{"compound": "CsHS", "space_group": "I4/m", "system": "(101) surface, 6.0 Å film", "method": "r2SCAN", "conduction band minimum below the vacuum level [eV]": 0.81}
{"compound": "Pb₅Se₄Te", "space_group": "I4/mmm, No. 139", "system": "(001)-oriented surface, film thickness 15.4 Å", "method": "PBEsol", "conduction band minimum below the vacuum level [eV]": 4.06}
{"compound": "KZnP", "system": "film, in (112̄0) orientation,, thickness of about 8 Å, with substitution of the outermost K by Cs", "method": "LDA", "conduction band minimum below the vacuum level [eV]": 2.11}
{"compound": "SnTiO₃", "system": "2D slab", "method": "HISS", "conduction band minimum below the vacuum level [eV]": 2.70}
{"compound": "YScSb₂", "system": "film, in (001) orientation,, approximately 8 Å thick, {110} in cubic notation, with arsenic replacing the outermost antimony", "method": "rMS-RPBEl", "conduction band minimum below the vacuum level [eV]": 3.36}
{"compound": "CaAs₂", "space_group": "Pnma, No. 62", "system": "(010)-oriented surface, film thickness 9.4 Å", "method": "LDA", "conduction band minimum below the vacuum level [eV]": 3.42}
{"compound": "Al2SSe2", "space_group": "Imm2", "system": "(100) surface, 11.4 Å film", "method": "HSE06", "conduction band minimum below the vacuum level [eV]": 3.57}
{"compound": "In₂AlAsSb₂", "space_group": "I4̄m2, No. 119", "system": "(100)-oriented surface, film thickness 8.8 Å", "method": "PBEsol+D3(BJ)", "conduction band minimum below the vacuum level [eV]": 3.78}